Computed values

[PBEsol] GeSiCSn in Pmn21, +1% uniaxial strain along [001]: energy relative to the unstrained cell = 0.628 meV/atom, uniaxial stress, positive in tension = 1.182 GPa
[LAK] Hf₃O₈Sn in P2/m: calculated band gap = 4.13 eV
[HSE06@PBE] HfSSe in P3m1: calculated band gap = 1.35 eV
[PET-OMat-S (machine-learned potential)] AlInSb₂ in R3m, [11-20], [0001] shear strain component = +4.5%: lowest optical phonon at the zone centre (negative if imaginary) = 35.92 cm⁻¹